Computed values

At the HSEsol level, Rb8Li8Mg7RuO16 (Cm) shows a mean atomic volume of 13.7 Å³/atom.